Calculated properties

Calculations on an O atom (bonded to 1 In and 2 Ga; 2.38 Å from the defect) at interstitial H (charge -1; as H on metal; nearest metals Ga at 1.5 Å, Ga at 2.8 Å, Ga at 3.0 Å, Ga at 3.3 Å and In at 3.4 Å) in amorphous In-Ga oxide (In:Ga = 1:2) with r²SCAN (remark: such values missed their lab check; a learned potential made the glass; usually not the lowest form at this charge) yield a ¹⁷O QCC (C_Q) of 5.37 MHz and a quadrupolar asymmetry parameter η$_Q$ of 0.72.
With LAK on r2SCAN geometries, we obtain for an O atom (bonded to 2 In, 1 Ga and 1 Zn at 1.87 to 2.20 Å) in amorphous In-Ga-Zn oxide (In:Ga:Zn = 2:1:3) (defect-free, quenched sample 4) (remark: such values missed their lab check; a learned potential made the glass) a ¹⁷O QCC (C_Q) of 2.56 MHz.
With LAK on r2SCAN geometries, we obtain for an O atom (bonded to 1 In, 1 Ga and 1 Zn at 1.82 to 2.13 Å) in amorphous In-Ga-Zn oxide (In:Ga:Zn = 2:3:1) (defect-free, quenched sample 5) (remark: such values missed their lab check; a learned potential made the glass) a ¹⁷O QCC (C_Q) of -3.93 MHz.
With LAK on r2SCAN geometries, we obtain for an O atom (bonded to 1 Ga and 2 Zn; to 2 Ga and 2 Zn without the defect; 2.79 Å from the defect) at interstitial H (charge -1; as a hydroxyl; nearest metals Ga at 2.3 Å, Ga at 2.5 Å, Ga at 2.5 Å, Ga at 2.9 Å and In at 3.3 Å) in amorphous InGaZnO_x (In/Ga/Zn molar ratio 1/4/1) (remark: such values missed their lab check; a learned potential made the glass; metals trap two of the electrons, and in HSE06 such forms are almost never as stable as charge +1; includes a lasting rearrangement of the glass) a ¹⁷O QCC (C_Q) of 4.59 MHz.
With LAK on r2SCAN geometries, we obtain for an O atom (bonded to 1 In and 2 Zn at 1.85 to 2.06 Å) in In-Zn-O in the amorphous phase (In:Zn at. ratio 1:3) (quenched, defect-free, sample ID 6) (remark: such values missed their lab check; a learned potential made the glass) a ¹⁷O QCC (C_Q) of 4.49 MHz.
With HSE06 on r2SCAN geometries, we obtain for an O atom (bonded to 1 Ga and 3 Zn; 3.48 Å from the defect) at interstitial H (charge +1; as a hydroxyl; nearest metals Zn at 2.3 Å, Zn at 2.3 Å, Ga at 2.4 Å, Zn at 2.5 Å and Ga at 3.0 Å) in Ga-Zn-O in the amorphous phase (Ga:Zn at. ratio 1:1) (remark: such values missed their lab check; a learned potential made the glass) a ¹⁷O QCC (C_Q) of 3.02 MHz.
Calculations on an O atom (bonded to 3 In and 1 Zn; 2.47 Å from the defect) at an O vacancy with one H 3.6 Å away (charge -1; as H on metal; the missing O was bonded to 3 In and 1 Zn; the metals nearest to the vacant site are In at 1.7 Å, In at 2.0 Å, In at 2.3 Å, In at 3.5 Å and In at 3.9 Å) in amorphous InGaZnO_x (In/Ga/Zn molar ratio 10/1/1) with HSE06 on r2SCAN geometries (remark: such values missed their lab check; a learned potential made the glass; it may ionize in a larger cell; metals trap two of the electrons, and in HSE06 such forms are almost never as stable as charge +1) yield a ¹⁷O QCC (C_Q) of 3.16 MHz.
With LAK on r2SCAN geometries, we obtain for an O atom (bonded to 1 In and 2 Ga at 1.84 to 2.39 Å) in amorphous InGaZnO_x (In/Ga/Zn molar ratio 1/2/1) (quenched, defect-free, sample ID 6) (remark: such values missed their lab check; a learned potential made the glass) a ¹⁷O QCC (C_Q) of 5.08 MHz.
Calculations on an O atom (bonded to 1 Ga and 3 Zn; 3.13 Å from the defect) at an O vacancy holding two H (charge 0; as two H on metals; the missing O was bonded to 4 Zn; nearest metals Zn at 1.8 Å, Zn at 2.1 Å, Zn at 2.4 Å, Zn at 2.8 Å and Ga at 3.4 Å) in amorphous InGaZnO_x (In/Ga/Zn molar ratio 1/3/6) with r²SCAN (remark: such values missed their lab check; a learned potential made the glass) yield a ¹⁷O QCC (C_Q) of 2.74 MHz and a quadrupolar asymmetry parameter η$_Q$ of 0.37.
With LAK on r2SCAN geometries, we obtain for an O atom (bonded to 3 Ga; 2.64 Å from the defect) at interstitial H (charge +1; as a hydroxyl; nearest metals Ga at 2.5 Å, Ga at 2.6 Å, In at 2.7 Å, Ga at 3.2 Å and Ga at 3.4 Å) in amorphous In-Ga oxide (In:Ga = 1:5) (remark: such values missed their lab check; a learned potential made the glass; includes a lasting rearrangement of the glass) a ¹⁷O QCC (C_Q) of 6.65 MHz.
With r²SCAN, we obtain for an O atom (bonded to 3 In; 3.69 Å from the defect) at an O vacancy holding one H (charge -1; as H on metal; the missing O was bonded to 4 In; nearest metals In at 1.9 Å, In at 2.0 Å, In at 2.3 Å, In at 2.9 Å and Zn at 3.7 Å) in amorphous In-Zn oxide (In:Zn = 5:1) (remark: such values missed their lab check; a learned potential made the glass; it may ionize in a larger cell; metals trap two of the electrons, and in HSE06 such forms are almost never as stable as charge +1) a ¹⁷O QCC (C_Q) of 4.60 MHz and a quadrupolar asymmetry parameter η$_Q$ of 0.40.
Calculations on an O atom (neighbours Ga at 1.90 Å (which has 4 O), Ga at 1.90 Å (4 O), Ga at 1.95 Å (4 O); 2.37 Å from the defect) at an O vacancy (charge +2; the missing O was bonded to 2 Ga and 2 Zn; nearest metals Ga at 2.2 Å, Zn at 2.4 Å, Ga at 2.4 Å, Zn at 2.7 Å and Zn at 2.8 Å) in Ga-Zn-O in the amorphous phase (Ga:Zn at. ratio 2:1) with LAK on r2SCAN geometries (remark: such values missed their lab check; a learned potential made the glass) yield a ¹⁷O QCC (C_Q) of 6.97 MHz and a quadrupolar asymmetry parameter η$_Q$ of 0.29.
With r2SCAN with semicore states, we obtain for an O atom (bonded to 3 Ga at 1.86 to 1.92 Å) in Ga-Zn-O in the amorphous phase (Ga:Zn at. ratio 5:1) (quenched, defect-free, sample ID 7) (remark: such values missed their lab check; a learned potential made the glass) a ¹⁷O QCC (C_Q) of 5.09 MHz.
Calculations on an O atom (bonded to 2 In and 1 Zn; to 2 In and 2 Zn without the defect; 2.91 Å from the defect) at an O vacancy holding two H (charge +2; as one H on metal and a hydroxyl; the missing O was bonded to 4 Zn; nearest metals Zn at 1.7 Å, Zn at 2.0 Å, Zn at 2.2 Å, Zn at 2.6 Å and In at 3.1 Å) in In-Zn-O in the amorphous phase (In:Zn at. ratio 1:5) with LAK on r2SCAN geometries (remark: such values missed their lab check; a learned potential made the glass; includes a lasting rearrangement of the glass) yield a ¹⁷O QCC (C_Q) of 2.51 MHz.
Calculations on an O atom (bonded to 2 In and 2 Ga at 1.94 to 2.25 Å) in In-Ga-O in the amorphous phase (In:Ga at. ratio 1:1) (quenched, defect-free, sample ID 8) with LAK on r2SCAN geometries (remark: such values missed their lab check; a learned potential made the glass; the sign means little, as η is near 1) yield a ¹⁷O QCC (C_Q) of -2.42 MHz.
Calculations on an O atom (bonded to 3 In and 1 Ga; 2.56 Å from the defect) at interstitial H (charge -1; as a hydroxyl; nearest metals In at 2.6 Å, Zn at 2.8 Å, In at 2.8 Å, In at 2.9 Å and In at 3.0 Å) in amorphous InGaZnO_x (In/Ga/Zn molar ratio 3/1/1) with HSE06 on r2SCAN geometries (remark: such values missed their lab check; a learned potential made the glass; it may ionize in a larger cell; metals trap two of the electrons, and in HSE06 such forms are almost never as stable as charge +1; includes a lasting rearrangement of the glass; the sign means little, as η is near 1) yield a ¹⁷O QCC (C_Q) of -1.50 MHz.
With LAK on r2SCAN geometries, we obtain for an O atom (bonded to 4 Zn at 1.95 to 2.08 Å) (the higher in coupling of 2 such) in amorphous Ga-Zn oxide (Ga:Zn = 1:5) (defect-free, quenched sample 4) (remark: such values missed their lab check; a learned potential made the glass) a ¹⁷O QCC (C_Q) of 2.06 MHz.
Calculations on an O atom (bonded to 4 In; to 4 In and 1 Ga without the defect; 2.57 Å from the defect) at an O vacancy holding two H (charge 0; as two H on metals; the missing O was bonded to 1 In and 2 Ga; nearest metals Ga at 2.0 Å, Ga at 2.1 Å, In at 2.4 Å, In at 2.9 Å and Ga at 3.6 Å) in amorphous In-Ga oxide (In:Ga = 2:1) with r²SCAN (remark: such values missed their lab check; a learned potential made the glass) yield a ¹⁷O QCC (C_Q) of 1.55 MHz and a quadrupolar asymmetry parameter η$_Q$ of 0.61.
Calculations on an O atom (bonded to 1 In and 3 Zn; 3.06 Å from the defect) at interstitial H (charge -1; as H on metal; nearest metals Zn at 1.6 Å, Zn at 1.8 Å, Zn at 2.9 Å, In at 2.9 Å and In at 3.1 Å) in In-Zn-O in the amorphous phase (In:Zn at. ratio 2:1) with LAK on r2SCAN geometries (remark: such values missed their lab check; a learned potential made the glass; usually not the lowest form at this charge; the sign means little, as η is near 1) yield a ¹⁷O QCC (C_Q) of -2.39 MHz.
Calculations on an O atom (bonded to 2 In and 2 Ga at 1.92 to 2.24 Å) in amorphous In-Ga-Zn oxide (In:Ga:Zn = 3:2:1) (defect-free, quenched sample 7) with r2SCAN with semicore states (remark: such values missed their lab check; a learned potential made the glass) yield a ¹⁷O QCC (C_Q) of 3.41 MHz.
With r²SCAN, we obtain for an O atom (bonded to 2 In and 1 Ga; 3.00 Å from the defect) at an O vacancy with one H 2.3 Å away (charge -1; as H on metal; the missing O was bonded to 4 In; the metals nearest to the vacant site are Ga at 1.6 Å, In at 2.2 Å, In at 2.3 Å, In at 2.6 Å and In at 3.7 Å) in amorphous In-Ga oxide (In:Ga = 3:1) (remark: such values missed their lab check; a learned potential made the glass; it may ionize in a larger cell; metals trap two of the electrons, and in HSE06 such forms are almost never as stable as charge +1) a ¹⁷O QCC (C_Q) of 3.90 MHz and a quadrupolar asymmetry parameter η$_Q$ of 0.40.
With r2SCAN with semicore states, we obtain for an O atom (bonded to 2 In and 2 Zn at 1.95 to 2.25 Å) in amorphous InGaZnO_x (In/Ga/Zn molar ratio 5/1/6) (quenched, defect-free, sample ID 7) (remark: such values missed their lab check; a learned potential made the glass) a ¹⁷O QCC (C_Q) of -1.98 MHz.
Calculations on an O atom (bonded to 3 Ga and 1 Zn; 2.70 Å from the defect) at an O vacancy with one H 3.6 Å away (charge -1; as H on metal; the missing O was bonded to 1 Ga and 3 Zn; the metals nearest to the vacant site are Zn at 1.2 Å, Ga at 1.6 Å, Zn at 2.4 Å, Ga at 3.0 Å and Ga at 3.5 Å) in amorphous InGaZnO_x (In/Ga/Zn molar ratio 1/3/2) with LAK on r2SCAN geometries (remark: such values missed their lab check; a learned potential made the glass; metals trap two of the electrons, and in HSE06 such forms are almost never as stable as charge +1) yield a ¹⁷O QCC (C_Q) of 2.80 MHz.
With LAK on r2SCAN geometries, we obtain for an O atom (bonded to 2 Ga and 2 Zn; 3.68 Å from the defect) at interstitial H (charge -1; as a hydroxyl; nearest metals Zn at 2.3 Å, Zn at 2.4 Å, In at 3.0 Å, Ga at 3.0 Å and In at 3.0 Å) in a-InGaZnO$_4$ (cooling rate 270 K/ps) (remark: such values missed their lab check; a learned potential made the glass; metals trap two of the electrons, and in HSE06 such forms are almost never as stable as charge +1) a ¹⁷O QCC (C_Q) of -2.83 MHz.
Calculations on an O atom (bonded to 2 Ga and 1 Zn at 1.83 to 2.11 Å) in amorphous Ga-Zn oxide (Ga:Zn = 1:2) (defect-free, quenched sample 5) with LAK on r2SCAN geometries (remark: such values missed their lab check; a learned potential made the glass) yield a ¹⁷O QCC (C_Q) of 4.29 MHz.
With r²SCAN, we obtain for an O atom (bonded to 1 Ga and 2 Zn; 3.42 Å from the defect) at an O vacancy holding one H (charge -1; as H on metal; the missing O was bonded to 1 In, 1 Ga and 2 Zn; nearest metals In at 2.0 Å, Zn at 2.0 Å, Zn at 2.1 Å, Ga at 2.2 Å and Zn at 3.4 Å) in amorphous InGaZnO_x (In/Ga/Zn molar ratio 1/1/2) (remark: such values missed their lab check; a learned potential made the glass; metals trap two of the electrons, and in HSE06 such forms are almost never as stable as charge +1) a ¹⁷O QCC (C_Q) of 4.49 MHz and a quadrupolar asymmetry parameter η$_Q$ of 0.29.
With LAK on r2SCAN geometries, we obtain for an O atom (bonded to 4 Ga; to 3 Ga without the defect; 3.95 Å from the defect) at an O vacancy holding one H (charge +1; as H on metal; the missing O was bonded to 3 Ga; nearest metals Ga at 1.8 Å, Ga at 2.2 Å, Ga at 2.3 Å, Ga at 3.1 Å and Ga at 3.6 Å) in Ga$_2$O$_3$ (amorphous) (remark: such values missed their lab check; a learned potential made the glass; the sign means little, as η is near 1) a ¹⁷O QCC (C_Q) of -2.18 MHz.
With r2SCAN with semicore states, we obtain for an O atom (bonded to 1 In and 3 Zn at 1.99 to 2.19 Å) in In-Zn-O in the amorphous phase (In:Zn at. ratio 1:2) (quenched, defect-free, sample ID 7) (remark: such values missed their lab check; a learned potential made the glass) a ¹⁷O QCC (C_Q) of 1.51 MHz.